We ran LAK on r2SCAN geometries on an O atom (bonded to 1 In, 1 Ga and 2 Zn; to 1 In, 1 Ga and 1 Zn without the defect; 3.02 Å from the defect) at an O vacancy with one H 3.9 Å away (charge -1; as H on metal; the missing O was bonded to 1 In and 2 Ga; the metals nearest to the vacant site are In at 1.4 Å, Ga at 1.7 Å, Zn at 2.2 Å, Ga at 2.8 Å and Zn at 3.6 Å) in amorphous In-Ga-Zn-O (In:Ga:Zn = 1:2:1) (remark: such values missed their lab check; a learned potential made the glass; metals trap two of the electrons, and in HSE06 such forms are almost never as stable as charge +1) and found that its ¹⁷O NMR quadrupolar coupling parameter C_Q is 2.12 MHz.